Formula & Space group & Case & Functional & Result \\
\hline
TiW7 & P4/mmm & (113) surface & r²SCAN & surface energy σ 3.7 J/m² \\
Nb3N4 & Fd-3m & - & r²SCAN & volumetric mass density 6.57 g/cc; E_hull (compound itself excluded from the hull) 158 meV/atom; cohesive energy per atom 6.55 eV atom⁻¹; N(E_F) 0.36 per eV per atom \\